DFT results

Ba2Zn2I (barium zinc iodide) in R-3m, rhombohedral
functional: r²SCAN+rVV10
unscreened intraband plasma energy: 2.83 eV
minimum unscreened plasma energy over polarizations: 1.52 eV
energy of the lowest-lying plasmon: 10.47 eV
quasi-static Q_LSPR (−ε1/ε2) at 633 nm: 0.24
fraction of incident sunlight absorbed by an opaque specimen: 54 %
luminous transmittance of a 10 nm thick film: 59 %